monoclinic Hf3Ru4N7 (space group C2/m, No. 12) | r2SCAN | mean distance from the Ru site to its 6 nearest neighbours: 2.182 Å
monoclinic Ca2RuBiO6 (space group C2/m, No. 12) | r2SCAN | mean distance from the Ru site to its 6 nearest neighbours: 1.966 Å
monoclinic RuAsSe (space group P21/c, No. 14) | HSE06 | mean distance from the Ru site to its 6 nearest neighbours: 2.451 Å